Compound & System & Theory & Remark & Result \\
\hline
methylated a-SiO$_2$ representing SiOCH, with surface densities of 2.8 nm⁻² for Si-CH$_3$ and 1.4 nm⁻² for OH & reaction [C7H18NO2Si]* + Ru(tmm)(CO)3 → [C7H18NO2Si]Ru(tmm)(CO)2* + CO (Ru(tmm)(CO)3 = tricarbonyl(trimethylenemethane)ruthenium) at a full inhibitor layer of (3-aminopropyl)triethoxysilane (bound by APTES + H* → SiC7H18NO2* + C2H6O; 0.7 per nm²), supercell area 1.45 nm², p$_{gas}$ = 10 Pa & transition-state theory on HSE06-D3(BJ)//r2SCAN+rVV10 & not checked against measurements; an unconfirmed saddle; one patch of a glass that a learned potential made; the slab may have a lower form; with estimated vibrations & Arrhenius activation energy of the reaction from the adsorbed state (250 °C) 1.95 eV; log10 of the rate constant of the reaction from the adsorbed state in s⁻¹ (250 °C) -5.7; log10 of the reverse rate constant in s⁻¹ (250 °C) 2.0; log10 of the reaction probability per collision (250 °C) -17.3 \\
non-crystalline Si$_3$N$_4$ with areal densities of 4.3 F and 4.3 NH per square nanometre & reaction N-H* + Hf(MeCp)2Me(OMe) → N-Hf(MeCp)2Me* + MeOH (Hf(MeCp)2Me(OMe) = methoxo(methyl)bis(methylcyclopentadienyl)hafnium), supercell area 1.16 nm², p$_{gas}$ = 10 Pa & transition-state theory on ωB97M-V//r2SCAN+rVV10 & r2SCAN+rVV10 missed its lab check on sticking probabilities; its edge-sharing tetrahedra may be unusually reactive; one patch of a glass that a learned potential made; the slab has a lower form; with estimated vibrations & Arrhenius activation energy of the reaction from the adsorbed state (250 °C) 1.15 eV; log10 of the rate constant of the reaction from the adsorbed state in s⁻¹ (250 °C) 0.3; log10 of the reverse rate constant in s⁻¹ (250 °C) 5.2; log10 of the reaction probability per collision (250 °C) -8.7 \\
bare W(110) slab & reaction Si(OH)(OtBu)3 → Si(OH)(OtBu)2* + OtBu* (Si(OH)(OtBu)3 = tris(tert-butoxy)(hydroxy)silane) at a full inhibitor layer of butanethiol (bound by BuSH → C4H9S* + ½ H2; 6.1 per nm²), less one molecule per cell,, supercell area 1.48 nm², p$_{gas}$ = 10 Pa & transition-state theory on optB88-vdW//r2SCAN+rVV10 & not checked against measurements; a surface atom is drawn up, over an unknown barrier; from a constrained structure, not a true saddle; the reference layer relaxed to a lower form; with estimated vibrations & Arrhenius activation energy of the reaction from the adsorbed state (250 °C) 7.01 eV; log10 of the rate constant of the reaction from the adsorbed state in s⁻¹ (250 °C) -56.0; log10 of the reaction probability per collision (250 °C) -67.1 \\
bare Cu(111) slab & reaction [C8H17O3P]H* + RuO4 → [C8H17O3P]ORuO2(OH)* at a full inhibitor layer of octylphosphonic acid (bound by OctPO3H2 → PC8H18O3* + ½ H2; 5.4 per nm²), supercell area 1.48 nm², p$_{gas}$ = 10 Pa & transition-state theory on r2SCAN+rVV10 & not checked against measurements; with estimated vibrations & Arrhenius activation energy of the reaction from the adsorbed state (250 °C) 1.02 eV; log10 of the prefactor of the reaction from the adsorbed state in s⁻¹ (250 °C) 11.6; log10 of the rate constant of the reaction from the adsorbed state in s⁻¹ (250 °C) 1.7; log10 of the reverse rate constant in s⁻¹ (250 °C) -5.0; log10 of the reaction probability per collision (250 °C) -10.0 \\
monoclinic ZrO$_2$($\bar{1}$11), hydroxylated (4.5 bridging OH per nm²) & reaction [C2H3O2]* + HfCl4 → Cl* + [C2H3O2]HfCl3* at a full inhibitor layer of acetic acid (bound by AcOH + OH* → C2H3O2* + H2O; 4.5 per nm²), less one molecule per cell,, supercell area 1.33 nm², p$_{gas}$ = 10 Pa & transition-state theory on r2SCAN+rVV10 & not checked against measurements; a higher saddle may lie on the way; an unconfirmed saddle; with estimated vibrations & Arrhenius activation energy of the reaction from the adsorbed state (250 °C) 0.28 eV; log10 of the prefactor of the reaction from the adsorbed state in s⁻¹ (250 °C) 13.1; log10 of the rate constant of the reaction from the adsorbed state in s⁻¹ (250 °C) 10.4; log10 of the forward rate per site in s⁻¹, ignoring the reverse reaction (250 °C) 4.1 \\
wurtzite CoO(0001) with 5.7 bridging OH per nm² (a model of cobalt's native oxide) & reaction C6H11O* + H2 → C6H12O + H* at a full inhibitor layer of 3-hexyne (bound by hexyne + H* → C6H11*; 2.8 per nm²), 1.40 nm² cell, gas at 10 Pa & transition-state theory on optB88-vdW//r2SCAN+rVV10 & r2SCAN+rVV10 missed its lab check on layers' densities and losses; this method nearly closes the oxide's gap & Arrhenius activation energy of the reaction from the adsorbed state (250 °C) 1.00 eV; log10 of the rate constant of the reaction from the adsorbed state in s⁻¹ (250 °C) -1.2; log10 of the reverse rate constant in s⁻¹ (250 °C) 13.0; Arrhenius activation energy of desorption of the gaseous product (250 °C) 0.88 eV; log10 of the rate constant of desorption of the gaseous product in s⁻¹ (250 °C) 11.0; log10 of the reaction probability per collision (250 °C) -14.3 \\
bare Ru(0001) slab & reaction RuO4 → RuO3* + O* at a full inhibitor layer of octylphosphonic acid (bound by OctPO3H2 → PC8H18O3* + ½ H2; 5.7 per nm²), less one molecule per cell,, supercell area 1.57 nm², p$_{gas}$ = 10 Pa & transition-state theory on r2SCAN+rVV10 & not checked against measurements; a structure isn't fully relaxed; from a constrained structure, not a true saddle; other bonds change too; the adsorbed precursor is ionized, so this holds only at about one per cell; the reference layer relaxed to a lower form; the top may be a constrained point on the way into the layer; with estimated vibrations & Arrhenius activation energy of the reaction from the adsorbed state (250 °C) 0.38 eV; log10 of the prefactor of the reaction from the adsorbed state in s⁻¹ (250 °C) 12.1; log10 of the rate constant of the reaction from the adsorbed state in s⁻¹ (250 °C) 8.4 \\
amorphous HfO2 with 6.7 F per nm² & reaction Ru(tmm)(CO)3 → Ru(tmm)(CO)2* + CO (Ru(tmm)(CO)3 = tricarbonyl(trimethylenemethane)ruthenium) at a full inhibitor layer of aniline (bound by aniline → aniline*; 3.3 per nm²), 1.19 nm² cell, gas at 10 Pa & transition-state theory on r2SCAN+rVV10 & not checked against measurements; from a constrained structure, not a true saddle; one patch of a glass that a learned potential made; the slab has a lower form; with estimated vibrations & Arrhenius activation energy of the reaction from the adsorbed state (250 °C) 2.51 eV; log10 of the prefactor of the reaction from the adsorbed state in s⁻¹ (250 °C) 12.7; log10 of the rate constant of the reaction from the adsorbed state in s⁻¹ (250 °C) -11.5; log10 of the reverse rate constant in s⁻¹ (250 °C) 7.1; log10 of the reaction probability per collision (250 °C) -24.2 \\
amorphous WO$_3$ with 4.1 OH/nm² (model of the native oxide on W) & reaction O-H* + Ru(tmm)(CO)3 → O-Ru(CO)3(tmm·H)* (Ru(tmm)(CO)3 = tricarbonyl(trimethylenemethane)ruthenium) at a full inhibitor layer of 3-hexyne (bound by hexyne + H* → C6H11*; 2.7 per nm²), less one molecule per cell,, supercell area 1.46 nm², p$_{gas}$ = 10 Pa & transition-state theory on rev-vdW-DF2//r2SCAN+rVV10 & not checked against measurements; one patch of a glass that a learned potential made; with estimated vibrations & Arrhenius activation energy of the reaction from the adsorbed state (250 °C) 1.25 eV; log10 of the rate constant of the reaction from the adsorbed state in s⁻¹ (250 °C) 0.9; log10 of the reverse rate constant in s⁻¹ (250 °C) 8.1; log10 of the forward rate per site in s⁻¹, ignoring the reverse reaction (250 °C) -7.9 \\
OH-terminated wurtzite ZnO(0001) with a bridging hydroxyl density of 5.6 nm⁻² & reaction [C6H5N]H* + MoCl5 → [C6H5N]MoCl4* + HCl at a full inhibitor layer of aniline (bound by aniline + OH* → C6H6N* + H2O; 4.9 per nm²), supercell area 1.44 nm², p$_{gas}$ = 10 Pa & transition-state theory on r2SCAN+rVV10 & not checked against measurements; from a constrained structure, not a true saddle; the adsorbed precursor is ionized, so this holds only at about one per cell; the polar slab has an unscreened field; with estimated vibrations & Arrhenius activation energy of the reaction from the adsorbed state (400 °C) 4.13 eV; log10 of the prefactor of the reaction from the adsorbed state in s⁻¹ (400 °C) 12.0; log10 of the rate constant of the reaction from the adsorbed state in s⁻¹ (400 °C) -18.9 \\
Mo(110)-(2×1)-O (0.5 ML, threefold hollow sites) & reaction Ru(tmm)(CO)3 → Ru(tmm)(CO)2* + CO* (Ru(tmm)(CO)3 = tricarbonyl(trimethylenemethane)ruthenium) at a full inhibitor layer of butanethiol (bound by BuSH → C4H9S* + ½ H2; 5.0 per nm²), supercell area 1.82 nm², p$_{gas}$ = 10 Pa & transition-state theory on optB88-vdW//r2SCAN+rVV10 & not checked against measurements; a higher saddle may lie on the way; with estimated vibrations & Arrhenius activation energy of the reaction from the adsorbed state (250 °C) 3.16 eV; log10 of the rate constant of the reaction from the adsorbed state in s⁻¹ (250 °C) -18.1; log10 of the reverse rate constant in s⁻¹ (250 °C) -1.2; log10 of the reaction probability per collision (250 °C) -29.7 \\
Cu$_2$O(100) with 5.6×10¹⁴ cm⁻² bridging OH (copper native oxide model) & reaction O-H* + MoO2(acac)2 → O-MoO2(acac)* + Hacac (MoO2(acac)2 = bis(acetylacetonato)dioxomolybdenum), supercell area 1.43 nm², p$_{gas}$ = 10 Pa & transition-state theory on optB88-vdW//r2SCAN+rVV10 & r2SCAN+rVV10 missed its lab check on sticking probabilities; a lower path may exist; crowded by its periodic images; the saddle covers only part of the step & Arrhenius activation energy of the reaction from the adsorbed state (250 °C) 0.54 eV; log10 of the rate constant of the reaction from the adsorbed state in s⁻¹ (250 °C) 7.7; log10 of the reaction probability per collision (250 °C) -0.1 \\
(111) face of TiN with a complete fluorine adlayer in the bulk-continuation nitrogen sites & reaction Ru(dmbd)(CO)3 → Ru(dmbd)(CO)2* + CO (Ru(dmbd)(CO)3 = tricarbonyl(2,3-dimethylbutadiene)ruthenium), supercell area 0.93 nm², p$_{gas}$ = 10 Pa & transition-state theory on optB88-vdW//r2SCAN+rVV10 & r2SCAN+rVV10 missed its lab check on sticking probabilities; a higher saddle may lie on the way; an upper limit & Arrhenius activation energy of the reaction from the adsorbed state (250 °C) 1.60 eV; log10 of the rate constant of the reaction from the adsorbed state in s⁻¹ (250 °C) -1.8; log10 of the reaction probability per collision (250 °C) -13.8 \\
amorphous MoO$_3$ with 4.1 OH/nm² (model of the native oxide on Mo) & reaction C2H3O2* + H2O → AcOH + OH* at a full inhibitor layer of acetic acid (bound by AcOH + OH* → C2H3O2* + H2O; 4.1 per nm²), supercell area 1.46 nm², p$_{gas}$ = 10 Pa & transition-state theory on ωB97M-V//r2SCAN+rVV10 & r2SCAN+rVV10 missed its lab check on layers' densities and losses; an upper limit; from a constrained structure, not a true saddle; one patch of a glass that a learned potential made; with estimated vibrations & Arrhenius activation energy of the reaction from the adsorbed state (250 °C) 0.66 eV; log10 of the rate constant of the reaction from the adsorbed state in s⁻¹ (250 °C) 7.5; log10 of the reaction probability per collision (250 °C) -4.6 \\
a-Al$_2$O$_3$ with a surface OH coverage of 7.2 per nm² & reaction O-[C6H12BO2]* + MoCl5 → O-MoCl4* + [C6H12BO2]Cl at a full inhibitor layer of pinacolborane (bound by HBpin + H* → BC6H12O2* + H2; 2.7 per nm²), less one molecule per cell,, supercell area 1.11 nm², p$_{gas}$ = 10 Pa & transition-state theory on rev-vdW-DF2//r2SCAN+rVV10 & not checked against measurements; an unconfirmed saddle; one patch of a glass that a learned potential made; the slab has a lower form; with estimated vibrations & Arrhenius activation energy of the reaction from the adsorbed state (400 °C) 1.01 eV; log10 of the rate constant of the reaction from the adsorbed state in s⁻¹ (400 °C) 6.5; log10 of the reverse rate constant in s⁻¹ (400 °C) 10.3; log10 of the reaction probability per collision (400 °C) -4.9 \\
bare cubic TaN(100), distorted & reaction HfCl4 → HfCl3* + Cl* at a full inhibitor layer of pyridine (bound by pyridine → C5H4N* + ½ H2; 5.2 per nm²), 1.54 nm² cell, gas at 10 Pa & transition-state theory on optB88-vdW//r2SCAN+rVV10 & not checked against measurements; from a constrained structure, not a true saddle; its electronic state is in doubt; the ideal slab's distortion is peculiar to this cell; the reference layer relaxed to a lower form; the top may be a constrained point on the way into the layer; with estimated vibrations & Arrhenius activation energy of the reaction from the adsorbed state (250 °C) 2.51 eV; log10 of the rate constant of the reaction from the adsorbed state in s⁻¹ (250 °C) -12.6; log10 of the forward rate per site in s⁻¹, ignoring the reverse reaction (250 °C) -21.3 \\